Simulation summary

clean W(110) single-crystal surface, ordered monolayer of the thiol C2H6S (R-SH → RS* + ½ H2, R = ethyl), coverage 4.04 molecules nm⁻², 2 per surface cell | optB88-vdW on rev-vdW-DF2 geometries (remark: this kind of calculation missed its lab check; such changes were mostly too negative; noisy by about 0.05 eV) | work function shift ΔΦ on coating: -2.04 eV
bare Cu(111), ordered monolayer of the phosphonic acid C6H6F9O3P (R-PO(OH)2 → RPO3H* + ½ H2, R = 1H,1H,2H,2H-perfluorohexyl), 3.64 molecules per nm², 2 per cell | BEEF-vdW on rev-vdW-DF2 geometries (remark: this kind of calculation missed its lab check; such changes were mostly too negative) | work function shift ΔΦ on coating: 0.61 eV
adsorbate-free Cu2O(111), ordered monolayer of the carboxylic acid C13H23F3O2 (R-COOH → RCOO* + H*, R = 12,12,12-trifluorododecyl, H* on a surface anion), coverage 2.15 molecules nm⁻², 2 per surface cell | rev-vdW-DF2 (remark: this kind of calculation missed its lab check; such changes were mostly too negative; a non-stoichiometric surface may be more stable; protons moved, so the layer isn't quite the equation's product; includes a rearrangement of the surface) | surface-dipole contribution to the work function change on coating (vacuum-level step, no band bending): -0.55 eV
bare TiN(100), ordered monolayer of the alkyne C6H10 (R-C≡CH → RCC* + ½ H2, R = butyl), 3.74 molecules per nm², 1 per cell | rev-vdW-DF2 (remark: this kind of calculation missed its lab check; such changes were mostly too negative) | work function shift ΔΦ on coating: 0.44 eV
clean Au(111) single-crystal surface, ordered monolayer of the phosphonic acid C12H27O3P (R-PO(OH)2 → RPO3H* + ½ H2, R = dodecyl), coverage 4.58 molecules nm⁻², 1 per surface cell | BEEF-vdW on rev-vdW-DF2 geometries (remark: this kind of calculation missed its lab check; such changes were mostly too negative; without the herringbone reconstruction) | work function shift ΔΦ on coating: -0.92 eV
(111)-oriented silicon passivated with one hydrogen atom on each topmost atom, ordered monolayer of the alkyne C20H38 (Si-H* + R-C≡CH → Si-CH=CHR*, R = octadecyl), coverage 3.13 molecules nm⁻², 2 per surface cell | optB88-vdW on rev-vdW-DF2 geometries (remark: this kind of calculation missed its lab check; such changes were mostly too negative) | surface-dipole contribution to the work function change on coating (vacuum-level step, no band bending): -0.86 eV
bare m-WO3(001) surface, ordered monolayer of the amine C6H7N (R-NH2 → RNH2*, R = phenyl), coverage 3.69 molecules nm⁻², 2 per surface cell | BEEF-vdW on rev-vdW-DF2 geometries (remark: this kind of calculation missed its lab check; such changes were mostly too negative) | surface-dipole contribution to the work function change on coating (vacuum-level step, no band bending): -1.68 eV
clean Ru(0001) single-crystal surface, ordered monolayer of the phosphonic acid C6H7O3P (R-PO(OH)2 → RPO3* + H2, R = phenyl), coverage 3.17 molecules nm⁻², 1 per surface cell | rev-vdW-DF2 (remark: this kind of calculation missed its lab check; such changes were mostly too negative) | work function shift ΔΦ on coating: -1.27 eV